{"formula": "CuAu-ordered Ga2SbAs", "sg": "P-4m2", "xc": "PET-OMat-S (machine-learned potential)", "volume [Å³/atom]": 27}
{"formula": "hcp Ir (11-20) surface", "sg": "P6_3/mmc", "case": "slab thickness = 4.1 Å", "experiment": "Ir (fcc, Fm-3m): work function = 5.27 eV (298 K)", "xc": "LDA", "work function [eV]": 5.4}
{"formula": "β-Si3N4 (0001) surface", "sg": "P6_3/m", "case": "slab thickness = 5.9 Å", "experiment": "Si3N4 (amorphous): electron affinity = 2.1 eV", "xc": "PBE", "electron affinity [eV]": 3.9}
{"formula": "Ni3S2", "sg": "R32", "case": "(0001) surface, 9.3 Å film", "xc": "r2SCAN", "density of states within about 0.2 eV of the Fermi level [states/eV per atom]": 0.788}
{"formula": "orthorhombic FeTe2 (010) surface", "case": "slab thickness = 18.5 Å", "experiment": "bulk FeTe2 (Pnnm): band gap = 0.92 eV (thermal gap)", "xc": "PBE", "remark": "doubtful", "calculated band gap [eV]": 0.0}
{"formula": "Fe2O3 (0001) surface", "sg": "R-3c", "case": "slab thickness = 8.8 Å", "experiment": "Fe2O3 (haematite, R-3c): mean surface energy = 1.357 J/m² (surface free energy in vacuo)", "xc": "PBE", "remark": "doubtful: it includes the strain energy of another functional's geometry", "surface energy [J/m2]": 1.2}
{"formula": "ordered Mg0.75Zn0.25O", "sg": "Pm-3m", "case": "N-for-O substitution (N_O) (next to 4 Mg and 2 Zn), 6.25% N-doped", "xc": "PBE", "remark": "doubtful", "net spin moment of the cell [μB]": 0.313, "largest spin moment on one atom [μB]": 0.085}
{"formula": "Ru", "sg": "Fm-3m", "case": "neutral Ru vacancy, 27-atom cell, from the pure elements", "xc": "GFN1-xTB (tight binding)", "formation energy [eV]": 0.7}
{"formula": "Ag3Pd (111) surface", "sg": "Pm-3m", "case": "slab thickness = 11.8 Å", "xc": "MACE-MPA-0 (machine-learned potential)", "surface energy [J/m2]": 0.8}
{"formula": "SnGe2O6", "sg": "C222", "xc": "LDA", "density [g/cm³]": 3.705, "mean distance to the nearest neighbour [Å]": 1.747, "lattice constant a [Å]": 5.449, "lattice constant b [Å]": 9.704, "lattice constant c [Å]": 6.102, "mean distance from Ge to its 4 nearest neighbours [Å]": 1.725}
{"formula": "ZnCr2O2Se2", "sg": "Cm", "case": "neutral missing Se atom (v_Se) (site 1 of 3), simulation box of 28 atoms", "xc": "HSE06", "calculated widest gap near the Fermi level [eV]": 1.282, "calculated gap between filled and empty levels [eV]": 1.282, "net spin moment of the cell [μB]": 26, "largest spin moment on one atom [μB]": 3.058}
{"formula": "half-Heusler ScPdSb (110) surface", "case": "slab thickness = 11.1 Å", "xc": "r2SCAN", "electron affinity [eV]": 3.8}